Task: estimate the hybrid DFT (HSE06) result for CaNb4O8 (Cm, #8).
Answer: density 5.65 g/cm³ and energy above competing phases 10 meV/atom

Task: estimate the Boltzmann equation in r2SCAN+U result for SrNi2(PO4)2 (P-1).
Answer: share of the lattice thermal conductivity that is tunnelling between modes at 300 K by the Boltzmann equation in r2SCAN+U 16.25 % and mean width of the phonons, as a share of their frequency, at 300 K by the Boltzmann equation in r2SCAN+U 2.93 %

Task: estimate the DFT (r2SCAN) result for the (310) surface of GaAl3As4 (P-43m, #215).
Answer: surface energy 1.05 J/m²

Task: estimate the Boltzmann equation in r2SCAN result for LaBiSe (P4/nmm, #129) (remark: without scattering by electrons; metallic, and in good metals electrons carry most of the heat; the lattice part leaves out scattering by electrons, so may be too high).
Answer: ratio of the best direction's lattice thermal conductivity to the worst's at 300 K by the Boltzmann equation in r2SCAN 3.56, lattice thermal conductivity in its worst direction at 300 K by the Boltzmann equation in r2SCAN 1.73 W/(m K), mean lattice thermal conductivity at 300 K by the Boltzmann equation in r2SCAN 4.67 W/(m K) and mean lattice thermal conductivity in r2SCAN at 300 K in grains of 20 nm 2.42 W/(m K)

Task: estimate the hybrid DFT (HSE06) result for KAgO (I4/mmm, #139).
Answer: formation energy -0.77 eV per atom

Q: What does r2SCAN, for the best-conducting or the mean polarisation give for C15 ScFe2 (remark: above a zero of ε1 at 0.58 eV that is too damped to count)?
A: The energy of the lowest plasmon for the best-conducting or the mean polarisation is 9.24 eV.

Q: What does r2SCAN+U+rVV10 give for the (011) surface of ZnMnCl4 (P2_1/c, #14)?
A: The ionization energy is 7.21 eV.

Q: What does QSGW with the vertex give for Ba4Hf3O10 (I4/mmm, #139)?
A: The band gap by QSGW with the vertex is 6.89 eV and the least direct gap by QSGW with the vertex is 7.08 eV.

Task: estimate the DFT (PBEsol) result for the (100) surface of Sc3Zn2Al (Cmmm).
Answer: work function 3.95 eV

Task: estimate the DFT (r2SCAN) result for SmCuSb2 (P4/nmm) (remark: 4f moments left out).
Answer: magnetic moment 0.00 μB per atom

Task: estimate the DD-RSH-CAM with spin-orbit coupling result for CdGaON (Pca2_1, #29).
Answer: calculated excess of the least direct gap over the band gap by DD-RSH-CAM 0.00 eV

Q: What does r2SCAN+rVV10 give for Sc3Te2S2 (C2/m, #12)?
A: The density is 4.59 g/cm³, the energy above competing phases is 47 meV/atom, the cohesive energy is 5.22 eV/atom and the states at Fermi level is 0.29 per eV per atom.

Task: estimate the AMSET without the carriers' screening of phonons (r2SCAN's bands fitted to HSE06's, with spin-orbit coupling) result for Zn2Si2SbAs3 (C2, #5).
Answer: mobility with 10¹⁹ holes per cm³ at 600 K by AMSET 94 cm²/(V s)

Q: What does hybrid DFT (HSE06) give for Mg3GeO5 (P63mc)?
A: The calculated least direct gap is 3.00 eV.

Task: estimate the DFT (r2SCAN) result for the (001) surface of Ca3Ag2Sn3 (Cmcm, #63).
Answer: surface energy 0.73 J/m²

Task: estimate the HSE06 with independent particles, at 193 nm result for magnesium metaborate (MgB2O4) (C2/c, #15).
Answer: birefringence at 193 nm, if that lies below the direct gap, on HSE06's bands 0.030 and refractive index at 193 nm, if that lies below the direct gap, on HSE06's bands 1.75